Calculated properties

| Formula | Space group | Case | Method | Result |
|---|---|---|---|---|
| ordered Cd₀.₆₂₅Hg₀.₃₇₅Te | Cm, monoclinic | Al_Hg center (site 1 of 3), 1 out of 6 | r²SCAN | lattice parameter a 30.24 Å; length of lattice vector b 4.686 Å; unit-cell edge length c 8.000 Å; average distance from the impurity site to the 4 nearest atoms 2.670 Å; change in cell volume per atom -0.142 % |
| AsP₃ | - | Te_As center in a sheet, 1 out of 12 | HSE06 | lattice parameter a 3.327 Å; length of lattice vector b 5.815 Å; thickness excluding van der Waals radii 2.152 Å; average distance from the impurity site to the 3 nearest atoms 2.702 Å; change in the in-plane area per atom 0.480 % |
| PdNiGa intermetallic | P4/nmm, tetragonal | Ge_Ga center, 1 out of 8 | r²SCAN | lattice parameter a 3.535 Å; unit-cell edge length c 6.418 Å; average distance from the impurity site to the 9 nearest atoms 2.481 Å; change in cell volume per atom 0.016 % |
| francium gold bromide (Fr₅AuBr₄) | Fmmm, orthorhombic | - | HSE06 | lattice parameter a 7.508 Å; length of lattice vector b 7.507 Å; unit-cell edge length c 37.53 Å |
| Ag₅Al₃ intermetallic | C2/m, monoclinic | - | r²SCAN | lattice parameter a 11.87 Å; length of lattice vector b 2.946 Å; unit-cell edge length c 9.492 Å |
| Fe2Pt | Fd-3m | Ni substituting for Pt, 1 in 8 | r²SCAN | lattice parameter a 6.756 Å; average distance from the impurity site to the 16 nearest atoms 2.808 Å; change in cell volume per atom -0.926 % |
| scandium gallium arsenide (Sc₁₀Ga₃As₃) | P-62m, hexagonal | Si_Ga center, 1 out of 6 | r²SCAN | lattice parameter a 7.928 Å; unit-cell edge length c 5.883 Å; average distance from the impurity site to the 11 nearest atoms 2.982 Å; change in cell volume per atom -0.528 % |
| strontium vanadium nickel arsenide (SrVNiAs₂) | I-4m2, tetragonal | Zn_Ni center, 1 out of 5 | r²SCAN | lattice parameter a 3.981 Å; unit-cell edge length c 12.69 Å; average distance from the impurity site to the 4 nearest atoms 2.520 Å; change in cell volume per atom 1.778 % |